First-principles data

With r2SCAN, we obtain for Cu2HgSnSe2S2 (C2) an electron-phonon coupling λ with 0.05 holes per atom in r2SCAN of 0.119, a logarithmic mean energy of the phonons that couple with 0.05 holes per atom in r2SCAN of 10.1 meV, a superconducting temperature by anisotropic theory with 0.05 holes per atom in r2SCAN of 0.0 K and a superconducting temperature with 0.05 holes per atom in r2SCAN of 0.0 K. With r2SCAN, we obtain for AgCuHgGeS4 (I-4) an electron-phonon coupling λ with 0.05 holes per atom in r2SCAN of 0.178, a logarithmic mean energy of the phonons that couple with 0.05 holes per atom in r2SCAN of 10.2 meV, a superconducting temperature by anisotropic theory with 0.05 holes per atom in r2SCAN of 0.0 K and a superconducting temperature with 0.05 holes per atom in r2SCAN of 0.0 K. With r2SCAN, we obtain for Sr2Mg2Sb3 (C2/m) an electron-phonon coupling λ with 0.05 holes per atom in r2SCAN of 0.16, a logarithmic mean energy of the phonons that couple with 0.05 holes per atom in r2SCAN of 10.2 meV, a superconducting temperature by anisotropic theory with 0.05 holes per atom in r2SCAN of 0.0 K and a superconducting temperature with 0.05 holes per atom in r2SCAN of 0.0 K. With r2SCAN, we obtain for Ag$_2$GeTe$_2$Se (Cmc2$_1$) an electron-phonon coupling λ with 0.05 holes per atom in r2SCAN of 0.314, a logarithmic mean energy of the phonons that couple with 0.05 holes per atom in r2SCAN of 5.2 meV, a superconducting temperature by anisotropic theory with 0.05 holes per atom in r2SCAN of 0.0 K and a superconducting temperature with 0.05 holes per atom in r2SCAN of 0.0 K. With r2SCAN, we obtain for Hg$_3$BeS$_4$ (I$\bar{4}$2m) an electron-phonon coupling λ with 0.05 holes per atom in r2SCAN of 0.286, a logarithmic mean energy of the phonons that couple with 0.05 holes per atom in r2SCAN of 11.2 meV, a superconducting temperature by anisotropic theory with 0.05 holes per atom in r2SCAN of 0.0 K and a superconducting temperature with 0.05 holes per atom in r2SCAN of 0.0 K. Calculations on Ag$_2$HgSiTe$_3$Se (Cm) with r2SCAN yield an electron-phonon coupling λ with 0.05 holes per atom in r2SCAN of 0.331, a logarithmic mean energy of the phonons that couple with 0.05 holes per atom in r2SCAN of 5.4 meV, a superconducting temperature by anisotropic theory with 0.05 holes per atom in r2SCAN of 0.0 K and a superconducting temperature with 0.05 holes per atom in r2SCAN of 0.0 K. Calculations on Bi$_2$S$_3$ (R$\bar{3}$m) with r2SCAN yield an electron-phonon coupling λ with 0.05 holes per atom in r2SCAN of 0.392, a logarithmic mean energy of the phonons that couple with 0.05 holes per atom in r2SCAN of 12.5 meV, a superconducting temperature by anisotropic theory with 0.05 holes per atom in r2SCAN of 0.5 K and a superconducting temperature with 0.05 holes per atom in r2SCAN of 0.4 K. With r2SCAN, we obtain for stannite-type Cu$_2$HgGeTe$_4$ an electron-phonon coupling λ with 0.05 holes per atom in r2SCAN of 0.144, a logarithmic mean energy of the phonons that couple with 0.05 holes per atom in r2SCAN of 8.1 meV, a superconducting temperature by anisotropic theory with 0.05 holes per atom in r2SCAN of 0.0 K and a superconducting temperature with 0.05 holes per atom in r2SCAN of 0.0 K.